Simulation summary

[DFT (PBEsol)] AlB3P4 (space group P-43m, #215) (remark: doubtful): mean electronic dielectric constant ε_∞ = 10.09, direction-averaged n(0) = 3.177